Computed values

crystal & space group & system & theory & remark & result \\
\hline
InGaZnO4 (IGZO) & P2/m & Li_{Zn}–Sn_{In} pair, Ga and Zn ordered in rows, charge 0, on the In site with 6 O at 2.17 to 2.23 Å, atom: Sn with 6 O at 2.05 to 2.14 Å, part of the defect & PBEsol ΔSCF on r2SCAN geometries & such values missed their lab check, which had only other elements & core-level Sn 3d binding-energy shift (relative to Sn on Ga's site at charge +1) -0.61 eV \\
W (110), bare & - & reaction HfI4 → HfI3* + I* at a full inhibitor layer of bis(dimethylamino)dimethylsilane (bound by SiMe2(NMe2)2 → SiC4H12N* + C2H6N*; 1.3 per nm²), 1.48 nm² supercell & r2SCAN+rVV10 & not checked against measurements; the inhibitors move aside, over an unknown barrier; the top may be a constrained point on the way into the layer & transition-state energy (relative to the separated reactants) 0.39 eV; shift of the transition-state energy by the inhibitor (inhibited less uninhibited surface, each at its best site) 5.59 eV \\
α-quartz SiO2(0001) with 9.7 geminal silanols per nm² & - & ordered monolayer of the silanetriol C12H25F3O3Si (O-H* + R-Si(OH)3 → O-Si(OH)2R* + H2O, R = 12,12,12-trifluorododecyl) & r2SCAN+rVV10 on rev-vdW-DF2 geometries & this kind of calculation missed its lab check; the silanes aren't cross-linked; at one density or more, includes a rearrangement of the surface & packing density with the lowest energy per molecule (out of 3.25 and 4.87) 4.87 molecules/nm² \\
Si-O acid hydrolysis of Si(OH)3-OH by H3O⁺(aq) & - & extra explicit waters: 3, etchant: 1 M, mechanism: associative & r2SCAN-D4/SMD//B3LYP-D4 & this method missed its lab check; the change with temperature is unreliable; probably too high, as the hydronium must stay beside the bond & log10 of the Eyring rate per bond in s⁻¹ (80 °C, 1 mol/L of etchant) 1.8; log10 of the Eyring rate per bond in s⁻¹ (160 °C, 1 mol/L of etchant) 2.3 \\